Simulation summary

r2SCAN+rVV10 gives orthorhombic KBaPSe4 (space group Pnma) a density of 4.02 g/cm^3, an energy above the convex hull of competing phases of -1 meV/atom and a cohesive energy of the solid of 3.71 eV per atom.
PBEsol predicts that rhombohedral TaVC2 (space group R-3m) has a density of 10.74 g/cm^3, an energy above the convex hull of competing phases of 67 meV/atom and a DOS at the Fermi level of 0.39 per eV per atom.
r2SCAN+U gives orthorhombic CaCo2Tc2O8 (space group Imm2) a density of 4.91 g/cm^3 and an energy above the convex hull of competing phases of 161 meV/atom.
r2SCAN predicts that tetragonal CuGa3As2Se2 (space group P-4m2) has a density of 5.40 g/cm^3, an energy above the convex hull of competing phases of 9 meV/atom and a cohesive energy of the solid of 3.41 eV per atom.
r2SCAN predicts that monoclinic Cu2Nb8O21 (space group C2/m) has a density of 5.87 g/cm^3, an energy above the convex hull of competing phases of 12 meV/atom and a cohesive energy of the solid of 6.48 eV per atom.
r2SCAN predicts that SiPN3 (space group Cc) has a density of 2.99 g/cm^3, an energy above the convex hull of competing phases of 8 meV/atom and a cohesive energy of the solid of 5.30 eV per atom.
r2SCAN gives tetragonal In2SnS (space group I-42d) a density of 5.11 g/cm^3, an energy above the convex hull of competing phases of 65 meV/atom and a cohesive energy of the solid of 3.04 eV per atom.
r2SCAN predicts that monoclinic barium pentatitanate (BaTi5O11) (space group P2_1/c) has a density of 4.55 g/cm^3, an energy above the convex hull of competing phases of 1 meV/atom and a cohesive energy of the solid of 6.71 eV per atom. When it is measured, the density is 4.58 g/cm³ (monoclinic, calculated from X-ray cell).